First-principles data

Compound & Space group & System & Theory & Remark & Result \\
\hline
CoFe$_{2}$Ni(110) surface & P4/mmm, No. 123 & t$_{film}$ = 8.1 Å & DFT (r2SCAN) & - & net moment 2.11 μB/atom \\
Hf$_{2}$N$_{8}$Si$_{3}$Zr & P1, No. 1 & - & hybrid DFT (HSE06) & - & computed widest gap near the Fermi level 3.861 eV; computed gap between filled and empty levels 3.861 eV \\
Au$_{5}$CuSn$_{6}$ & R$\bar{3}$, No. 148 & neutral Sn vacancy, 24-atom cell, chemical potentials of the pure elements & WC & doubtful: it includes the strain energy of another functional's geometry & defect formation energy 1.84 eV \\
Ni$_{3}$Sn & Pmmn, No. 59 & - & DFT-PBE & - & lattice constant a 4.274 Å; lattice constant b 5.343 Å; lattice constant c 4.556 Å; density 9.411 g/cm³; mean distance to the nearest neighbour 2.563 Å; shortest distance between two atoms 2.542 Å \\
WMo & Cmmm & (100) surface, 9.5 Å film & rev-vdW-DF2 & - & computed band gap 0.00 eV \\
tetragonal BaPbCaWO$_6$ & I$\bar{4}$ & - & DFT-PBE & - & volume 14.9 Å³/atom \\
Sr2TiNbO6 & P4/mmm & Co substituting for Ti, 1 in 4 & DFT (LDA) & doubtful & spin polarisation near the Fermi level -11.83 % \\
CN$_{4}$Si$_{2}$(100) surface & Aea2, No. 41 & t$_{film}$ = 8.3 Å & DFT (LDA) & - & computed band gap 3.45 eV \\